DFT results

When Ca2Bi2O4IBr [Pm, No. 6] is calculated with HSE06, the calculated band gap is 4.0 eV.

We ran HSE12s on SrPdNiGa5 [Imm2, No. 44] and found that its calculated band gap is 0.0 eV.

When the (100) facet of anti-K2NiF4-type K4OBr2 (12.8 Å thick layer) is calculated with r2SCAN, the calculated band gap is 1.3 eV.

When the (10-10) facet of Y3PtPd2Sn3 [P-62m, No. 189] (19.3 Å thick layer) is calculated with HSE06, the calculated band gap is 0.0 eV.

When CuAgB2F10 [P4, No. 75] is calculated with PBEsol, the calculated band gap is 0.0 eV.

We ran r2SCAN+rVV10 on the (100) facet of Ti4Mo [I4/m, No. 87] (7.2 Å thick layer) and found that its calculated band gap is 0.0 eV.

We ran HISS on Lu6AsS4 [Cmcm] and found that its calculated band gap is 0.0 eV.

Measurements on bulk Ca2SnO4 (Pbam) find a band gap of 5.05 eV. When the (100) facet of Ca2SnO4 [Pbam, No. 55] (11.5 Å thick layer) is calculated with optB88-vdW, the calculated band gap is 1.7 eV.